Calculated properties

Task: estimate the PBEsol result for the (010) surface plane of V2NiSe4 (space group C2/m, #12) (6.7 Å film).
Answer: density of states within about 0.2 eV of the Fermi level 0.844 states/eV per atom

Task: estimate the LDA (VWN) result for the (110) surface of ZrInSn2 (space group P4/mmm) (10.9 Å film).
Answer: density of states within about 0.2 eV of the Fermi level 0.607 states/eV per atom

Q: What does PBEsol give for the (100) surface of SrRhGa (space group P4/nmm) (8.7 Å film) (remark: doubtful)?
A: The density of states within about 0.2 eV of the Fermi level is 0.593 states/eV per atom.

Q: What does r2SCAN+SOC give for the (110) surface plane of AlIn2Zr3 (space group P4/mmm, #123) (6.5 Å film)?
A: The density of states within about 0.2 eV of the Fermi level is 1.013 states/eV per atom.

Task: estimate the MS-PBEl result for Ag2PtMg6 (space group P-3m1, #164).
Answer: density of states within about 0.2 eV of the Fermi level 0.290 states/eV per atom

Q: What does r2SCAN+SOC give for the (10-10) surface plane of GaNiZr (space group P-62m, #189) (5.9 Å film)?
A: The density of states within about 0.2 eV of the Fermi level is 0.959 states/eV per atom.

Task: estimate the PBEsol result for the (10-10) surface plane of Al6ZrSc2 (space group P6/mmm, #191) (6.6 Å film).
Answer: density of states within about 0.2 eV of the Fermi level 0.652 states/eV per atom

Q: What does HSE06 give for CuRhCa3 (space group Pmmn, #59) (remark: doubtful)?
A: The density of states within about 0.2 eV of the Fermi level is 0.461 states/eV per atom.

Q: What does LDA give for the (001) surface of VCr2 (space group I4/mmm) (17.2 Å film)?
A: The density of states within about 0.2 eV of the Fermi level is 0.670 states/eV per atom, the spin polarisation near the Fermi level is 5.23 % and the largest spin moment on one atom is 1.853 μB.

Q: What does WC give for CuScMg2 (space group I4/mmm, #139)?
A: The density of states within about 0.2 eV of the Fermi level is 0.736 states/eV per atom.

Q: What does LDA give for PdNi3 (space group R-3m)?
A: The density of states within about 0.2 eV of the Fermi level is 1.698 states/eV per atom, the mean Fermi velocity is 2.453 10⁵ m/s, the spin polarisation near the Fermi level is -76.53 % and the largest spin moment on one atom is 0.673 μB.

Task: estimate the r2SCAN result for Al3Ru4Mo (space group I4/mmm, #139).
Answer: density of states within about 0.2 eV of the Fermi level 0.353 states/eV per atom

Task: estimate the optB88-vdW result for AlRu3Sc2 (space group Cmmm, #65).
Answer: density of states within about 0.2 eV of the Fermi level 0.821 states/eV per atom

Q: What does r2SCAN give for the (11-20) surface plane of RuMoNbC (space group P-6m2, #187) (6.0 Å film)?
A: The density of states within about 0.2 eV of the Fermi level is 0.703 states/eV per atom.

Task: estimate the LDA result for the (010) surface of Ag3SeF2 (space group Immm) (7.7 Å film).
Answer: density of states within about 0.2 eV of the Fermi level 0.268 states/eV per atom

Task: estimate the HSE06 result for the (100) surface plane of AgLaMgSi2 (space group I-4m2, #119) (6.4 Å film) (remark: doubtful).
Answer: density of states within about 0.2 eV of the Fermi level 0.438 states/eV per atom

Task: estimate the HISS result for the (001) surface of Co2SnGe (space group P21/c) (10.7 Å film).
Answer: density of states within about 0.2 eV of the Fermi level 0.228 states/eV per atom, spin polarisation near the Fermi level 30.56 % and largest spin moment on one atom 1.899 μB

Task: estimate the r2SCAN+SOC result for the (0001) surface plane of AlAg6 (space group R-3, #148) (7.0 Å film) (remark: doubtful).
Answer: density of states within about 0.2 eV of the Fermi level 0.335 states/eV per atom

Task: estimate the r2SCAN result for the (001) surface plane of PtMoTi3 (space group Cmcm, #63) (6.6 Å film).
Answer: density of states within about 0.2 eV of the Fermi level 0.875 states/eV per atom

Q: What does PBEsol give for the (11-20) surface plane of CuSr2Ba (space group R-3m, #166) (10.9 Å film)?
A: The density of states within about 0.2 eV of the Fermi level is 1.332 states/eV per atom.

Task: estimate the r2SCAN result for AuPd6Fe2 (space group Fmmm, #69).
Answer: density of states within about 0.2 eV of the Fermi level 0.603 states/eV per atom, spin polarisation near the Fermi level -55.38 % and largest spin moment on one atom 3.479 μB

Q: What does HSEsol give for the (010) surface plane of Sn2Ti (space group Fddd, #70) (7.3 Å film)?
A: The density of states within about 0.2 eV of the Fermi level is 0.488 states/eV per atom.

Q: What does PBEsol give for the (001) surface plane of RhTaP (space group Pnma, #62) (7.1 Å film)?
A: The density of states within about 0.2 eV of the Fermi level is 0.745 states/eV per atom.

Q: What does BEEF-vdW give for CuAgYLa (space group P4mm, #99)?
A: The density of states within about 0.2 eV of the Fermi level is 0.948 states/eV per atom.